Computed values

With HSE06 + SOC, we obtain for GaAs0.0625Sb0.9375/In0.25Al0.75As on InP(001) a CBO (In<sub>0.25</sub>Al<sub>0.75</sub>As − GaAs<sub>0.0625</sub>Sb<sub>0.9375</sub>) of -0.0750 eV, a VBO (GaAs<sub>0.0625</sub>Sb<sub>0.9375</sub> − In<sub>0.25</sub>Al<sub>0.75</sub>As) of 1.14 eV, a calculated E<sub>g</sub>(GaAs<sub>0.0625</sub>Sb<sub>0.9375</sub>) of 0.688 eV and a calculated E<sub>g</sub>(In<sub>0.25</sub>Al<sub>0.75</sub>As) of 1.75 eV. With HSE06 + SOC, we obtain for the In<sub>0.3125</sub>Ga<sub>0.6875</sub>As/In<sub>0.3125</sub>Ga<sub>0.6875</sub>As<sub>0.5</sub>P<sub>0.5</sub> heterojunction, (001) orientation, at the in-plane lattice constant of In<sub>0.3125</sub>Ga<sub>0.6875</sub>As<sub>0.5</sub>P<sub>0.5</sub> a CBO (In<sub>0.3125</sub>Ga<sub>0.6875</sub>As<sub>0.5</sub>P<sub>0.5</sub> − In<sub>0.3125</sub>Ga<sub>0.6875</sub>As) of 0.283 eV, a VBO (In<sub>0.3125</sub>Ga<sub>0.6875</sub>As − In<sub>0.3125</sub>Ga<sub>0.6875</sub>As<sub>0.5</sub>P<sub>0.5</sub>) of 0.295 eV, a calculated E<sub>g</sub>(In<sub>0.3125</sub>Ga<sub>0.6875</sub>As) of 0.861 eV and a calculated E<sub>g</sub>(In<sub>0.3125</sub>Ga<sub>0.6875</sub>As<sub>0.5</sub>P<sub>0.5</sub>) of 1.44 eV. Calculations on the In<sub>0.3125</sub>Ga<sub>0.6875</sub>As/In<sub>0.125</sub>Al<sub>0.875</sub>As<sub>0.25</sub>P<sub>0.75</sub> heterojunction, (001) orientation, at the in-plane lattice constant of In<sub>0.25</sub>Ga<sub>0.75</sub>As with HSE06 + SOC yield a CBO (In<sub>0.125</sub>Al<sub>0.875</sub>As<sub>0.25</sub>P<sub>0.75</sub> − In<sub>0.3125</sub>Ga<sub>0.6875</sub>As) of 0.294 eV, a VBO (In<sub>0.3125</sub>Ga<sub>0.6875</sub>As − In<sub>0.125</sub>Al<sub>0.875</sub>As<sub>0.25</sub>P<sub>0.75</sub>) of 0.639 eV, a calculated E<sub>g</sub>(In<sub>0.3125</sub>Ga<sub>0.6875</sub>As) of 0.809 eV and a calculated E<sub>g</sub>(In<sub>0.125</sub>Al<sub>0.875</sub>As<sub>0.25</sub>P<sub>0.75</sub>) of 1.74 eV. Calculations on In0.5Al0.5As/GaAs0.0625Sb0.9375 on InP(110) with HSE06 + SOC yield a CBO (GaAs<sub>0.0625</sub>Sb<sub>0.9375</sub> − In<sub>0.5</sub>Al<sub>0.5</sub>As) of 0.163 eV, a VBO (In<sub>0.5</sub>Al<sub>0.5</sub>As − GaAs<sub>0.0625</sub>Sb<sub>0.9375</sub>) of -1.16 eV, a calculated E<sub>g</sub>(In<sub>0.5</sub>Al<sub>0.5</sub>As) of 1.42 eV and a calculated E<sub>g</sub>(GaAs<sub>0.0625</sub>Sb<sub>0.9375</sub>) of 0.428 eV. With a dielectric-dependent hybrid + SOC, we obtain for the CaSnO<sub>3</sub>/AgNbO<sub>3</sub> heterojunction, (001) orientation, at the in-plane lattice constant of Sr<sub>0.5</sub>Ca<sub>0.5</sub>HfO<sub>3</sub> (remark: this method failed a lab check: barrier for electrons) a CBO (AgNbO<sub>3</sub> − CaSnO<sub>3</sub>) of -0.903 eV. With HSE06 + SOC, we obtain for the In<sub>0.625</sub>Al<sub>0.25</sub>Ga<sub>0.125</sub>As/In<sub>0.25</sub>Ga<sub>0.75</sub>As<sub>0.25</sub>Sb<sub>0.75</sub> heterojunction, (001) orientation, at the in-plane lattice constant of InP a CBO (In<sub>0.25</sub>Ga<sub>0.75</sub>As<sub>0.25</sub>Sb<sub>0.75</sub> − In<sub>0.625</sub>Al<sub>0.25</sub>Ga<sub>0.125</sub>As) of 0.323 eV, a VBO (In<sub>0.625</sub>Al<sub>0.25</sub>Ga<sub>0.125</sub>As − In<sub>0.25</sub>Ga<sub>0.75</sub>As<sub>0.25</sub>Sb<sub>0.75</sub>) of -0.844 eV, a calculated E<sub>g</sub>(In<sub>0.625</sub>Al<sub>0.25</sub>Ga<sub>0.125</sub>As) of 0.924 eV and a calculated E<sub>g</sub>(In<sub>0.25</sub>Ga<sub>0.75</sub>As<sub>0.25</sub>Sb<sub>0.75</sub>) of 0.403 eV. Calculations on the In<sub>0.0625</sub>Al<sub>0.4375</sub>Ga<sub>0.5</sub>N/AlN heterojunction, (10−10) orientation, at the in-plane lattice constant of AlN with HSE06 + SOC yield a CBO (AlN − In<sub>0.0625</sub>Al<sub>0.4375</sub>Ga<sub>0.5</sub>N) of 1.01 eV, a calculated E<sub>g</sub>(In<sub>0.0625</sub>Al<sub>0.4375</sub>Ga<sub>0.5</sub>N) of 4.04 eV and a calculated E<sub>g</sub>(AlN) of 5.64 eV. With a dielectric-dependent hybrid + SOC, we obtain for CaSnO3/PbTiO3 on LSAT(001) (remark: this method failed a lab check: barrier for electrons) a CBO (PbTiO<sub>3</sub> − CaSnO<sub>3</sub>) of -1.01 eV. Calculations on the In<sub>0.5</sub>Ga<sub>0.5</sub>As/In<sub>0.1875</sub>Al<sub>0.0625</sub>Ga<sub>0.75</sub>As<sub>0.75</sub>Sb<sub>0.25</sub> heterojunction, (001) orientation, at the in-plane lattice constant of InP with HSE06 + SOC yield a CBO (In<sub>0.1875</sub>Al<sub>0.0625</sub>Ga<sub>0.75</sub>As<sub>0.75</sub>Sb<sub>0.25</sub> − In<sub>0.5</sub>Ga<sub>0.5</sub>As) of 0.224 eV, a VBO (In<sub>0.5</sub>Ga<sub>0.5</sub>As − In<sub>0.1875</sub>Al<sub>0.0625</sub>Ga<sub>0.75</sub>As<sub>0.75</sub>Sb<sub>0.25</sub>) of -0.234 eV, a calculated E<sub>g</sub>(In<sub>0.5</sub>Ga<sub>0.5</sub>As) of 0.652 eV and a calculated E<sub>g</sub>(In<sub>0.1875</sub>Al<sub>0.0625</sub>Ga<sub>0.75</sub>As<sub>0.75</sub>Sb<sub>0.25</sub>) of 0.641 eV. With HSE06 + SOC, we obtain for In0.125Ga0.875As/Al0.6875Ga0.3125As on In0.125Ga0.875As(001) a CBO (Al<sub>0.6875</sub>Ga<sub>0.3125</sub>As − In<sub>0.125</sub>Ga<sub>0.875</sub>As) of 0.470 eV, a VBO (In<sub>0.125</sub>Ga<sub>0.875</sub>As − Al<sub>0.6875</sub>Ga<sub>0.3125</sub>As) of 0.377 eV, a calculated E<sub>g</sub>(In<sub>0.125</sub>Ga<sub>0.875</sub>As) of 1.05 eV and a calculated E<sub>g</sub>(Al<sub>0.6875</sub>Ga<sub>0.3125</sub>As) of 1.90 eV. With a dielectric-dependent hybrid + SOC, we obtain for the KTa<sub>0.5</sub>Sb<sub>0.5</sub>O<sub>3</sub>/BiLuO<sub>3</sub> heterojunction, (001) orientation, at the in-plane lattice constant of LaScO<sub>3</sub> (remark: this method failed a lab check: barrier for electrons) a CBO (BiLuO<sub>3</sub> − KTa<sub>0.5</sub>Sb<sub>0.5</sub>O<sub>3</sub>) of 0.391 eV. Calculations on GaP0.375Sb0.625/AlP on GaAs0.977P0.023(001) with HSE06 + SOC yield a CBO (AlP − GaP<sub>0.375</sub>Sb<sub>0.625</sub>) of -0.599 eV, a VBO (GaP<sub>0.375</sub>Sb<sub>0.625</sub> − AlP) of 1.59 eV, a calculated E<sub>g</sub>(GaP<sub>0.375</sub>Sb<sub>0.625</sub>) of 0.903 eV and a calculated E<sub>g</sub>(AlP) of 1.90 eV. Calculations on the GaAs<sub>0.9375</sub>P<sub>0.0625</sub>/In<sub>0.25</sub>Al<sub>0.125</sub>Ga<sub>0.625</sub>As heterojunction, (001) orientation, at the in-plane lattice constant of GaAs with HSE06 + SOC yield a CBO (In<sub>0.25</sub>Al<sub>0.125</sub>Ga<sub>0.625</sub>As − GaAs<sub>0.9375</sub>P<sub>0.0625</sub>) of -0.140 eV, a VBO (GaAs<sub>0.9375</sub>P<sub>0.0625</sub> − In<sub>0.25</sub>Al<sub>0.125</sub>Ga<sub>0.625</sub>As) of -0.0590 eV, a calculated E<sub>g</sub>(GaAs<sub>0.9375</sub>P<sub>0.0625</sub>) of 1.35 eV and a calculated E<sub>g</sub>(In<sub>0.25</sub>Al<sub>0.125</sub>Ga<sub>0.625</sub>As) of 1.16 eV. Calculations on the β-Al<sub>0.25</sub>In<sub>0.25</sub>Ga<sub>1.5</sub>O<sub>3</sub>/β-AlIn<sub>0.5</sub>Ga<sub>0.5</sub>O<sub>3</sub> heterojunction, (−201) orientation, at the in-plane lattice constant of β-AlIn<sub>0.5</sub>Ga<sub>0.5</sub>O<sub>3</sub> with a dielectric-dependent hybrid + SOC yield a CBO (β-AlIn<sub>0.5</sub>Ga<sub>0.5</sub>O<sub>3</sub> − β-Al<sub>0.25</sub>In<sub>0.25</sub>Ga<sub>1.5</sub>O<sub>3</sub>) of 0.262 eV, a calculated E<sub>g</sub>(β-Al<sub>0.25</sub>In<sub>0.25</sub>Ga<sub>1.5</sub>O<sub>3</sub>) of 4.94 eV and a calculated E<sub>g</sub>(β-AlIn<sub>0.5</sub>Ga<sub>0.5</sub>O<sub>3</sub>) of 5.14 eV. Calculations on In0.125Ga0.875As/In0.125Al0.875As on In0.125Ga0.875As(001) with HSE06 + SOC yield a CBO (In<sub>0.125</sub>Al<sub>0.875</sub>As − In<sub>0.125</sub>Ga<sub>0.875</sub>As) of 0.437 eV, a VBO (In<sub>0.125</sub>Ga<sub>0.875</sub>As − In<sub>0.125</sub>Al<sub>0.875</sub>As) of 0.462 eV, a calculated E<sub>g</sub>(In<sub>0.125</sub>Ga<sub>0.875</sub>As) of 1.05 eV and a calculated E<sub>g</sub>(In<sub>0.125</sub>Al<sub>0.875</sub>As) of 1.95 eV. With HSE06 + SOC, we obtain for the In<sub>0.3125</sub>Ga<sub>0.6875</sub>As/In<sub>0.25</sub>Al<sub>0.75</sub>P heterojunction, (001) orientation, at the in-plane lattice constant of In<sub>0.25</sub>Ga<sub>0.75</sub>As a CBO (In<sub>0.25</sub>Al<sub>0.75</sub>P − In<sub>0.3125</sub>Ga<sub>0.6875</sub>As) of 0.314 eV, a VBO (In<sub>0.3125</sub>Ga<sub>0.6875</sub>As − In<sub>0.25</sub>Al<sub>0.75</sub>P) of 0.717 eV, a calculated E<sub>g</sub>(In<sub>0.3125</sub>Ga<sub>0.6875</sub>As) of 0.809 eV and a calculated E<sub>g</sub>(In<sub>0.25</sub>Al<sub>0.75</sub>P) of 1.84 eV. With HSE06 + SOC, we obtain for the In<sub>0.8125</sub>Al<sub>0.125</sub>Ga<sub>0.0625</sub>As/In<sub>0.3125</sub>Al<sub>0.6875</sub>As<sub>0.25</sub>Sb<sub>0.75</sub> heterojunction, (001) orientation, at the in-plane lattice constant of In<sub>0.875</sub>Al<sub>0.125</sub>As a CBO (In<sub>0.3125</sub>Al<sub>0.6875</sub>As<sub>0.25</sub>Sb<sub>0.75</sub> − In<sub>0.8125</sub>Al<sub>0.125</sub>Ga<sub>0.0625</sub>As) of 1.15 eV, a VBO (In<sub>0.8125</sub>Al<sub>0.125</sub>Ga<sub>0.0625</sub>As − In<sub>0.3125</sub>Al<sub>0.6875</sub>As<sub>0.25</sub>Sb<sub>0.75</sub>) of -0.393 eV, a calculated E<sub>g</sub>(In<sub>0.8125</sub>Al<sub>0.125</sub>Ga<sub>0.0625</sub>As) of 0.559 eV and a calculated E<sub>g</sub>(In<sub>0.3125</sub>Al<sub>0.6875</sub>As<sub>0.25</sub>Sb<sub>0.75</sub>) of 1.32 eV. With a dielectric-dependent hybrid + SOC, we obtain for the β-Al<sub>0.75</sub>In<sub>0.25</sub>GaO<sub>3</sub>/β-Al<sub>1.5</sub>In<sub>0.5</sub>O<sub>3</sub> heterojunction, (001) orientation, at the in-plane lattice constant of β-Al<sub>1.5</sub>In<sub>0.5</sub>O<sub>3</sub> a CBO (β-Al<sub>1.5</sub>In<sub>0.5</sub>O<sub>3</sub> − β-Al<sub>0.75</sub>In<sub>0.25</sub>GaO<sub>3</sub>) of 0.396 eV, a calculated E<sub>g</sub>(β-Al<sub>0.75</sub>In<sub>0.25</sub>GaO<sub>3</sub>) of 5.49 eV and a calculated E<sub>g</sub>(β-Al<sub>1.5</sub>In<sub>0.5</sub>O<sub>3</sub>) of 6.10 eV. Calculations on ZnO/Cd0.125Zn0.875O on ZnO(10−10) with HSE06 + SOC yield a CBO (Cd<sub>0.125</sub>Zn<sub>0.875</sub>O − ZnO) of -0.275 eV, a calculated E<sub>g</sub>(ZnO) of 2.47 eV and a calculated E<sub>g</sub>(Cd<sub>0.125</sub>Zn<sub>0.875</sub>O) of 2.15 eV. Calculations on the In<sub>0.75</sub>Ga<sub>0.25</sub>As/In<sub>0.1875</sub>Al<sub>0.8125</sub>As<sub>0.625</sub>Sb<sub>0.375</sub> heterojunction, (001) orientation, at the in-plane lattice constant of InP with HSE06 + SOC yield a CBO (In<sub>0.1875</sub>Al<sub>0.8125</sub>As<sub>0.625</sub>Sb<sub>0.375</sub> − In<sub>0.75</sub>Ga<sub>0.25</sub>As) of 1.10 eV, a VBO (In<sub>0.75</sub>Ga<sub>0.25</sub>As − In<sub>0.1875</sub>Al<sub>0.8125</sub>As<sub>0.625</sub>Sb<sub>0.375</sub>) of 0.0380 eV, a calculated E<sub>g</sub>(In<sub>0.75</sub>Ga<sub>0.25</sub>As) of 0.448 eV and a calculated E<sub>g</sub>(In<sub>0.1875</sub>Al<sub>0.8125</sub>As<sub>0.625</sub>Sb<sub>0.375</sub>) of 1.59 eV. With HSE06 + SOC, we obtain for the In<sub>0.6875</sub>Ga<sub>0.3125</sub>As<sub>0.75</sub>P<sub>0.25</sub>/In<sub>0.625</sub>Al<sub>0.375</sub>P heterojunction, (001) orientation, at the in-plane lattice constant of InP a CBO (In<sub>0.625</sub>Al<sub>0.375</sub>P − In<sub>0.6875</sub>Ga<sub>0.3125</sub>As<sub>0.75</sub>P<sub>0.25</sub>) of 0.794 eV, a VBO (In<sub>0.6875</sub>Ga<sub>0.3125</sub>As<sub>0.75</sub>P<sub>0.25</sub> − In<sub>0.625</sub>Al<sub>0.375</sub>P) of 0.420 eV, a calculated E<sub>g</sub>(In<sub>0.6875</sub>Ga<sub>0.3125</sub>As<sub>0.75</sub>P<sub>0.25</sub>) of 0.723 eV and a calculated E<sub>g</sub>(In<sub>0.625</sub>Al<sub>0.375</sub>P) of 1.94 eV. Calculations on the In<sub>0.8125</sub>Ga<sub>0.1875</sub>As/In<sub>0.6875</sub>Al<sub>0.3125</sub>As<sub>0.75</sub>Sb<sub>0.25</sub> heterojunction, (001) orientation, at the in-plane lattice constant of In<sub>0.75</sub>Al<sub>0.25</sub>As with HSE06 + SOC yield a CBO (In<sub>0.6875</sub>Al<sub>0.3125</sub>As<sub>0.75</sub>Sb<sub>0.25</sub> − In<sub>0.8125</sub>Ga<sub>0.1875</sub>As) of 0.440 eV, a VBO (In<sub>0.8125</sub>Ga<sub>0.1875</sub>As − In<sub>0.6875</sub>Al<sub>0.3125</sub>As<sub>0.75</sub>Sb<sub>0.25</sub>) of -0.165 eV, a calculated E<sub>g</sub>(In<sub>0.8125</sub>Ga<sub>0.1875</sub>As) of 0.406 eV and a calculated E<sub>g</sub>(In<sub>0.6875</sub>Al<sub>0.3125</sub>As<sub>0.75</sub>Sb<sub>0.25</sub>) of 0.681 eV.